Simulation summary

When Cu₂ZrTeS₂ [C2/m] is calculated with HSE06 hybrid DFT, the theoretical Eg^dir is 0.96 eV, the theoretical Eg^SOC is 0.64 eV and the theoretical direct gap Eg,dir with spin-orbit coupling included is 0.91 eV.

We ran HSE06 hybrid DFT on CuZnPdO₄ [Imma] and found that its theoretical Eg^dir is 2.15 eV.

When FrNO₂ [P3₁21] is calculated with HSE06 hybrid DFT, the theoretical Eg^dir is 4.43 eV, the theoretical Eg^SOC is 4.24 eV and the theoretical direct gap Eg,dir with spin-orbit coupling included is 4.39 eV.

We ran HSE06 hybrid DFT on RbFeCrF₆ [C2] and found that its theoretical Eg^dir is 4.24 eV.

When Mg₂CrTaO₆ [P2₁/m] is calculated with HSE06 hybrid DFT, the theoretical Eg^dir is 3.94 eV and the theoretical Eg^SOC is 3.92 eV.

When RbAu(SO4)2 [C2/m] is calculated with HSE06 hybrid DFT, the theoretical Eg^dir is 2.96 eV, the theoretical Eg^SOC is 3.05 eV and the theoretical direct gap Eg,dir with spin-orbit coupling included is 3.05 eV.

When Rb₃VTe₂Se₂ [Fmm2] is calculated with HSE06 hybrid DFT, the theoretical Eg^dir is 1.70 eV, the theoretical Eg^SOC is 1.60 eV and the theoretical direct gap Eg,dir with spin-orbit coupling included is 1.60 eV.

We ran HSE06 hybrid DFT on K₃NaIn₂Br₆ [C2/m] and found that its theoretical Eg^dir is 3.57 eV and its theoretical Eg^SOC is 3.55 eV.

When Cs₂NpI₅Br [I4mm] is calculated with r2SCAN+U, the theoretical Eg^dir is 1.53 eV and the theoretical Eg^SOC is 1.33 eV.

We ran r2SCAN+rVV10 on K₅PaTe₅ [C2/m] and found that its theoretical Eg^dir is 1.30 eV and its theoretical Eg^SOC is 1.04 eV.

We ran r2SCAN meta-GGA on BiInF4 [I41/amd] and found that its theoretical Eg^dir is 2.52 eV and its theoretical Eg^SOC is 1.74 eV.

When Eu₃Zn₂Sb₃O₁₄ [R-3m] is calculated with HSE06 hybrid DFT, the theoretical Eg^dir is 3.07 eV.